Calculations on a slab model of the orthorhombic Pca21 HfO2 (111) surface (free-standing, 5 cation layers) (polar c axis, 1 O replaced with Cl (2 Cl per O) on each face of a 45 Å² surface cell) with r²SCAN+rVV10 (remark: not checked against measurements; includes the effect of the field from its faces' net charge) yield a surface excess energy per unit area, averaged over the top and bottom surfaces and referenced to the crystal and free HCl and H2O at 0 K of 1.077 J/m^2, an E − E_ref (ref.: bulk monoclinic P21/c with isolated HCl and H2O at 0 K) of 346.8 meV per cation and an E(products) − E(reactants) per O replaced by 2 Cl when the clean slab reacts with HCl and liberates H2O of -1.923 eV.

Calculations on a slab model of the orthorhombic Pca21 ZrO2 (101) surface (free-standing, 4 cation layers) (without surface passivation, polar axis along [001]) with HSE06 on r²SCAN+rVV10 geometries (remark: not checked against measurements; includes the effect of the field from its faces' net charge) yield a surface excess energy per unit area relative to the parent crystal, averaged over both sides of 1.618 J/m^2 and an energy with respect to the bulk monoclinic (P21/c) phase of 998.7 meV per cation.

Calculations on a free-standing (001) film of 6 cation layers cut from polar orthorhombic (Pca21) Hf0.5Zr0.5O2 (polar axis c, Hf and Zr in alternate planes, with 1 × (O added as a peroxide) on each face per 26 Å² cell, faces named by its polarization as cut) with PBEsol on r²SCAN+rVV10 geometries (remark: not checked against measurements; the film left that phase as it relaxed, and what it became depends on the search) yield a surface excess energy per unit area relative to the parent crystal and gaseous O2 at 0 K, averaged over both sides of 1.411 J/m^2, an E_rel w.r.t. monoclinic P21/c bulk and O2(g) at 0 K of 443.9 meV per cation and a vacuum level difference between the polar faces (positive minus negative) of 0.00 eV.

Calculations on free-standing wz-AlN(0001) (bulk space group P6_3mc, thickness of 6 cation layers) (2×2 in-plane cell, positive termination decorated with F⁻ and negative termination with H⁺, 2 of each per 33 Å²) with LDA on r²SCAN+rVV10 geometries (remark: not checked against measurements; includes the effect of the field from its faces' net charge) yield a surface excess energy per unit area relative to the parent crystal and gaseous HF at 0 K, averaged over both sides of 0.784 J/m^2, a ΔE vs. bulk WZ (P63mc) + free HF at 0 K of 135.8 meV per cation and a reaction energy relative to the bare film per pair of charges added to the surfaces, with uptake of HF (negative if favorable) of -6.088 eV.